DFT results

Cd2OTe in I-42d, +3% biaxial strain in the (001) plane by r2SCAN meta-GGA → volume per atom 24 Å³/atom
MgIn2GeN4 in I-42m, no. 121 by DFT (PBEsol) (remark: without LO-TO splitting) → highest-frequency Γ mode without LO–TO splitting 677 cm⁻¹
copper(I) nitride in P6_322, no. 182 by r2SCAN meta-GGA → crystallographic density Dx 7.854 g cm⁻³, average nearest-neighbor distance ⟨dNN⟩ 1.973 Å, cell length a 4.760 Å, cell parameter along the c axis 4.410 Å, average Cu-site bond length (2 nearest neighbors) 1.973 Å; vs experimental value: Cu3N (Pm-3m): density 5.84 g/cm³ (298 K)
NaCaCoH6 in F-43m, no. 216 by PET-OMat-S+D3(BJ) (machine-learned potential) → ΔEf -0.5 eV per atom
ordered MgSe0.25Te0.75 in R3m, no. 160 by GW (G0W0@r2SCAN) → computed Eg 3.5 eV
Cu2ScAlSe4 in I-42m, no. 121, +0.5% biaxial strain in the (001) plane by r2SCAN meta-GGA → cell length a 5.789 Å, cell parameter along the c axis 10.94 Å, crystallographic density Dx 4.666 g cm⁻³, average nearest-neighbor distance ⟨dNN⟩ 2.432 Å, smallest first-neighbour distance of scandium 2.591 Å, first-shell Sc bond distance (max.) 2.591 Å
Rb2MgI2Cl2 in I4/mmm, no. 139 by r2SCAN+D3(BJ)-ATM → average ε∞ 2.685, long-wavelength index of refraction (isotropic average) 1.639, double refraction (ne − no) -0.102
Rb2HfF6 in P-3m1 by r2SCAN-L → ΔEf -3.6 eV per atom